[PET-MAD-S 1.6 (machine-learned potential)] Hf₂PtAl₂ (No. 127), neutral Al-site vacancy, 40-atom supercell, elemental reference states: formation energy E_f = 2.08 eV
[DFT-PBEsol] Pt9CuSn2 (P4/mmm), neutral Sn vacancy, 24-atom cell, from the pure elements: formation energy E_f = 2.91 eV
[DFT-r2SCAN] Mg₄La₂IrCu (No. 38), neutral native Ir interstitial, 24-atom supercell, elemental reference states: formation energy E_f = -0.39 eV
[LDA+SOC] Hf4BN3 (Pm-3m), neutral N vacancy, 32-atom cell, from the pure elements (remark: doubtful: it includes the strain energy of another functional's geometry): formation energy E_f = 4.06 eV
[SevenNet-0 (machine-learned potential)] La₈PtGe₅ (No. 82), neutral La-site vacancy (9-fold site), 28-atom supercell, elemental reference states: formation energy E_f = 1.87 eV
[DFT-PBEsol] LaY2In6 (P6/mmm), neutral Y interstitial, 27-atom cell, from the pure elements (remark: doubtful): formation energy E_f = 2.60 eV
[DFT-PBEsol] Ga₄AlAsSb₄ (No. 44), neutral Al-on-Sb antisite (site 1 of 4), 30-atom supercell, elemental reference states: formation energy E_f = 2.08 eV
[DFT-HSE06] Zn4Se3Te (Amm2), neutral Se vacancy (site 2 of 2), 32-atom cell, from the pure elements (remark: doubtful: it includes the strain energy of another functional's geometry): formation energy E_f = 3.72 eV
[DFT-PBEsol] YTi₃Pd₁₂ (No. 123), neutral interstitial B atom, 32-atom supercell, elemental reference states: formation energy E_f = 0.62 eV
[DFT-r2SCAN] Zr4CuN2 (P21/m), neutral Zr vacancy (3-fold site), 28-atom cell, from the pure elements: formation energy E_f = 3.71 eV
[SOGGA] Zr₃Co₈Ni (No. 8), neutral Zr-site vacancy (next to 12 Co and 4 Zr), 36-atom supercell, elemental reference states (remark: doubtful: it includes the strain energy of another functional's geometry): formation energy E_f = 3.65 eV
[DFT-HSE06] CsB₃H₃ (No. 225), neutral interstitial Cu atom, 28-atom supercell, elemental reference states (remark: doubtful: it includes the strain energy of another functional's geometry): formation energy E_f = 3.92 eV
[DFT-r2SCAN] Pd2ZnIn (P4/mmm), neutral Zn vacancy, 32-atom cell, from the pure elements: formation energy E_f = 1.57 eV
[DFT-r2SCAN] Zn₂Cr₃AlSe₈ (No. 166), neutral interstitial Cu atom, 28-atom supercell, elemental reference states: formation energy E_f = 1.42 eV
[OFR2] Nb3W (R-3m), neutral W vacancy, 32-atom cell, Nb-rich (remark: doubtful: it includes the strain energy of another functional's geometry): formation energy E_f = 3.43 eV
[r²SCAN+D3(BJ)] PdTe4 (P-1), neutral Pd vacancy, 30-atom cell, Pd-rich (remark: doubtful: it includes the strain energy of another functional's geometry): formation energy E_f = 1.69 eV